Computed values

isolated neutral Mg–Au atom pair, lowest electronic state found, relative to the separate atoms by scalar-relativistic MP2 (remark: not checked against measurements) -> interaction potential at an internuclear distance of 1.2 Å 49.50 eV, interaction potential at an internuclear distance of 1.3 Å 31.69 eV, interaction potential at an internuclear distance of 1.4 Å 20.18 eV, interaction potential at an internuclear distance of 1.5 Å 12.62 eV, interaction potential at an internuclear distance of 1.6 Å 7.588 eV, interaction potential at an internuclear distance of 1.8 Å 1.917 eV
an isolated pair of neutral Ir and Hg atoms, lowest electronic state found, relative to the separate atoms by scalar-relativistic ωB97M-V (remark: not checked against measurements; lacks spin-orbit coupling, which matters here) -> interaction potential at an internuclear distance of 1.2 Å 143.5 eV, interaction potential at an internuclear distance of 1.3 Å 93.71 eV, interaction potential at an internuclear distance of 1.4 Å 61.39 eV, interaction potential at an internuclear distance of 1.5 Å 40.30 eV, interaction potential at an internuclear distance of 1.6 Å 26.27 eV, interaction potential at an internuclear distance of 1.8 Å 10.83 eV
isolated neutral Cr–Fe atom pair, lowest electronic state found, relative to the separate atoms by scalar-relativistic LDA (remark: not checked against measurements) -> interaction potential at an internuclear distance of 0.2 Å 11417.7 eV, interaction potential at an internuclear distance of 0.25 Å 6927.2 eV, interaction potential at an internuclear distance of 0.3 Å 4429.2 eV, interaction potential at an internuclear distance of 0.35 Å 2985.7 eV, interaction potential at an internuclear distance of 0.4 Å 2108.5 eV, interaction potential at an internuclear distance of 0.45 Å 1526.4 eV
isolated neutral Y–Ag atom pair, lowest electronic state found, relative to the separate atoms by scalar-relativistic Hartree-Fock (remark: not checked against measurements) -> interaction potential at an internuclear distance of 1.3 Å 55.46 eV, interaction potential at an internuclear distance of 1.4 Å 37.01 eV, interaction potential at an internuclear distance of 1.5 Å 25.03 eV, interaction potential at an internuclear distance of 1.6 Å 17.19 eV, interaction potential at an internuclear distance of 1.8 Å 8.524 eV, interaction potential at an internuclear distance of 2 Å 4.250 eV